1. Zn9In3Ga2 (No. 71): r²SCAN optical dielectric constant (real part, 633 nm) -41, imaginary part of the dielectric function at 633 nm 18
2. Ca2EuSbO6 (No. 7): HSE06 theoretical lowest direct bandgap 3.19 eV
3. Ag3Au3Zn10 (No. 189): r²SCAN unscreened Drude ħω_p 5.43 eV, lowest unscreened intraband plasma energy over electric-field directions 5.04 eV, lowest-energy plasmon 10.66 eV, plasmonic figure of merit −ε′/ε″ at 633 nm 1.2, opaque-surface solar absorptance α_sol 21 %, daylight transmittance of a 10 nm film 16 %
4. Sc4MgIr5 (No. 123): r²SCAN mean atoms-in-molecules (AIM) basin volume for Sc 9.3 Å³, mean atoms-in-molecules (AIM) basin volume for Mg 5.0 Å³, mean atoms-in-molecules (AIM) basin volume for Ir 23.9 Å³
5. Ca2Y (No. 63): r²SCAN Vzz(Y) -1.89 ×10²¹ V/m², EFG asymmetry parameter η at the Y site 0.18
6. Sc12RuIn3 (No. 123): r²SCAN saturation magnetization 0.18 T, spin polarization P at the Fermi energy 55 %
7. Ag6CuSe4 (No. 121): r²SCAN Vzz(Cu) -0.06 ×10²¹ V/m², EFG asymmetry parameter η at the Cu site 0.00, absolute value of the nuclear quadrupole coupling constant of copper 0.298 MHz, highest zero-field quadrupole resonance frequency of the Cu nuclei 0.149 MHz, Vzz(Se) -9.62 ×10²¹ V/m², EFG asymmetry parameter η at the Se site 0.21
8. LiMgAuS2 (No. 49): r²SCAN E_hull 80 meV/atom, atomization energy per atom 3.61 eV atom⁻¹, D_calc 4.83 g/cm^3, ΔEf with SOC -1.082 eV atom⁻¹
9. Sr3Pd2Sb4 (C2/m): r²SCAN+rVV10 DOS at EF 0.35 per eV per atom
10. PuB4 (P4/mbm): r²SCAN CIELAB lightness L* 75, CIELAB a* (+ red, − green) -1, CIE b* 7, C*ab 7
11. Sc4NTe3 (No. 65): r²SCAN shear modulus of elasticity 44.6 GPa, Young's modulus E 112 GPa, Poisson's ratio 0.26, D_calc 5.49 g/cm^3, inverse volume compressibility 76.4 GPa, universal anisotropy 0.61
12. ScNi4 (No. 12): r²SCAN Sc 3d partial density of states at the Fermi level per eV per Sc atom 0.36, Ni 3d partial density of states at the Fermi level per eV per Ni atom 0.77